crystal  system  theory  remark  result
surface reaction CH<sub>3</sub>CH<sub>2</sub>OH* → CH<sub>2</sub>CH<sub>2</sub>OH* + H* over Ru(0001) at a chd coverage of 1.9 per nm²  1.59 nm² cell, chd: 1,3-cyclohexadiene  harmonic transition-state theory on RPBE//rev-vdW-DF2  the reactant is unbound in this method, so this means little  log10 of the forward rate constant in s⁻¹ at 200 °C 1.5; log10 of the forward rate constant in s⁻¹ at 300 °C 3.4; log10 of the forward rate constant in s⁻¹ at 400 °C 4.7
the reaction CH2C* → CHC* + H* on Mo/Si-terminated tetragonal MoSi2(110)  -  harmonic transition-state theory on rev-vdW-DF2  this method missed its lab check on barriers; a much lower path may exist  log10 of the forward rate constant in s⁻¹ at 200 °C -2.2; log10 of the forward rate constant in s⁻¹ at 300 °C 0.5; log10 of the forward rate constant in s⁻¹ at 400 °C 2.4; 300 °C reverse rate constant per site at unit coverages, log10(k/s⁻¹) 6.5
reaction Cu(dmap)2(a) → Cu(CH<sub>3</sub>N(CH<sub>3</sub>)CH<sub>2</sub>CH(CH<sub>2</sub>)O)(dmap)(a) + H(a) on Al-terminated θ-CuAl<sub>2</sub>(001) predosed with 3.8 CH<sub>3</sub> per nm²  1.83 nm² cell, dmap: 1-dimethylamino-2-propoxide  harmonic transition-state theory on r²SCAN+rVV10//rev-vdW-DF2  the same calculation in rev-vdW-DF2 missed its lab check on clean surfaces' barriers; the surface itself rearranges; the layer rearranges into a higher form than its reference, and a lower one may exist; a pose with a barely broken bond is lower; an adsorbed state may be short-lived; the search may have missed a lower arrangement of the layer; may be too fast, as any rise to the separated fragments isn't counted  log10 of the forward rate constant in s⁻¹ at 200 °C -1.5; log10 of the forward rate constant in s⁻¹ at 300 °C 1.0; log10 of the forward rate constant in s⁻¹ at 400 °C 2.8
the reaction OC(O)CC(O)O* → OC(O)CCO* + O* on Ir(100)  -  harmonic transition-state theory on r²SCAN+rVV10//rev-vdW-DF2  the same calculation in rev-vdW-DF2 missed its lab check on barriers; the saddle has no imaginary mode on a rigid slab  log10 of the forward rate constant in s⁻¹ at 200 °C 5.7; log10 of the forward rate constant in s⁻¹ at 300 °C 7.2; log10 of the forward rate constant in s⁻¹ at 400 °C 8.2; 300 °C reverse rate constant per site at unit coverages, log10(k/s⁻¹) 9.6
HCN* → CN* + H* on Rh(100)  -  harmonic transition-state theory on RPBE//rev-vdW-DF2  -  log10 of the forward rate constant in s⁻¹ at 200 °C 7.4; log10 of the forward rate constant in s⁻¹ at 300 °C 8.5; log10 of the forward rate constant in s⁻¹ at 400 °C 9.2; 300 °C reverse rate constant per site at unit coverages, log10(k/s⁻¹) 6.4; base-10 logarithm of the reactive sticking coefficient at 300 °C 0.0
fragmentation SiCl<sub>2</sub>SiCl<sub>3</sub>(a) → SiCl<sub>3</sub>(a) + SiCl<sub>2</sub>(a) on (210)-oriented HfSi with silicon termination (axis convention b < c < a)  -  harmonic transition-state theory on rev-vdW-DF2  this method missed its lab check on barriers; the saddle is mainly another motion than the bond's breaking; further bonds break past the saddle  log10 of the forward rate constant in s⁻¹ at 200 °C 5.1; log10 of the forward rate constant in s⁻¹ at 300 °C 6.6; log10 of the forward rate constant in s⁻¹ at 400 °C 7.7; 300 °C reverse rate constant per site at unit coverages, log10(k/s⁻¹) -0.7
the reaction Mo(CH2CHCHCH2)3* → Mo(CH2CHCHCH2)2(CH2CHCCH2)* + H* on Mo(110) precovered with 11.4 H per nm²  1.75 nm² cell  harmonic transition-state theory on r²SCAN+rVV10//rev-vdW-DF2  the same calculation in rev-vdW-DF2 missed its lab check on clean surfaces' barriers; may be too fast, as any rise to the separated fragments isn't counted  log10 of the forward rate constant in s⁻¹ at 200 °C 7.7; log10 of the forward rate constant in s⁻¹ at 300 °C 8.6; log10 of the forward rate constant in s⁻¹ at 400 °C 9.3; log10 of the unblocked reaction probability per gas-surface encounter at 300 °C (no blocking by the layer) 0.0
the reaction NH3* + F* → NH2* + HF* on Co/Si-terminated CoSi2(110)  -  harmonic transition-state theory on optB88-vdW//rev-vdW-DF2  the same calculation in rev-vdW-DF2 missed its lab check on barriers  log10 of the forward reaction rate per site in s⁻¹ at unit coverages and 200 °C -2.2; log10 of the forward reaction rate per site in s⁻¹ at unit coverages and 300 °C 0.4; log10 of the forward reaction rate per site in s⁻¹ at unit coverages and 400 °C 2.3; 300 °C reverse rate constant per site at unit coverages, log10(k/s⁻¹) 8.2
reaction Ru(cyclo[C(CH2CH2)CHCHCHCH])(EtCp)* → Ru(EtCp)* + cyclo[C(CH2CH2)CHCHCHCH]* on Al/Ru-terminated RuAl(110)  -  harmonic transition-state theory on r²SCAN+rVV10//rev-vdW-DF2  the same calculation in rev-vdW-DF2 missed its lab check on barriers; an adsorbate's ring lies on the surface, and has nearly left its metal; the slab's lower magnetic state isn't used  log10 of the forward rate constant in s⁻¹ at 200 °C 5.9; log10 of the forward rate constant in s⁻¹ at 300 °C 7.3; log10 of the forward rate constant in s⁻¹ at 400 °C 8.2
the reaction Zr(C2H4)Cl3* → ZrCl3* + C2H4* on Al-terminated D023-ZrAl3(110)  -  harmonic transition-state theory on r²SCAN+rVV10//rev-vdW-DF2  the same calculation in rev-vdW-DF2 missed its lab check on barriers  log10 of the forward rate constant in s⁻¹ at 200 °C 0.3; log10 of the forward rate constant in s⁻¹ at 300 °C 2.5; log10 of the forward rate constant in s⁻¹ at 400 °C 4.2; 300 °C reverse rate constant per site at unit coverages, log10(k/s⁻¹) 8.0
reaction Ti(C6H6)2* → Ti(cyclo[CCHCHCHCHCH])(C6H6)* + H* on Si-terminated C54-TiSi2(111) precovered with 13.2 H per nm²  simulation cell of 1.82 nm² in the surface plane  harmonic transition-state theory on rev-vdW-DF2  this method missed its lab check on clean surfaces' barriers; the surface itself rearranges; the layer rearranges into a lower form than its reference; the layer has a lower arrangement that the search missed; counts from the reactant's rearranged layer; the search may have missed a lower arrangement of the layer; may include a further rebuilding of the surface; may be too fast, as any rise to the separated fragments isn't counted  log10 of the forward rate constant in s⁻¹ at 200 °C 3.7; log10 of the forward rate constant in s⁻¹ at 300 °C 5.2; log10 of the forward rate constant in s⁻¹ at 400 °C 6.2
Cl atom transfer from adsorbed Al(CH<sub>2</sub>CHCH<sub>2</sub>)Cl<sub>2</sub> to the Al-terminated NiAl(100) surface, leaving Al(CH<sub>2</sub>CHCH<sub>2</sub>)Cl*  -  harmonic transition-state theory on RPBE//rev-vdW-DF2  -  log10 of the forward rate constant in s⁻¹ at 200 °C 11.9; log10 of the forward rate constant in s⁻¹ at 300 °C 12.0; log10 of the forward rate constant in s⁻¹ at 400 °C 12.1; 300 °C reverse rate constant per site at unit coverages, log10(k/s⁻¹) 8.7; base-10 logarithm of the reactive sticking coefficient at 300 °C 0.0